Calculated properties

Calculations on an In dangling bond (backed by two P and one O) near the interface of Al2O3 on In-terminated InP(001) (0.4 Å into the InP from interface 1, the upper cation-terminated (001) face of InP against Al2O3) with TASK (remark: one site in one model; the same calculation in HSE06 failed its lab check on Si and SiC) yield a thermodynamic charge-state transition energy (0/-1) from the valence band top of InP of 1.39 eV.